First-principles data

MACE-MPA-0 (machine-learned potential) predicts that CuAg7 (Fm-3m) (+2% biaxial strain in the (100) plane) has a V/N of 18 Å³/atom.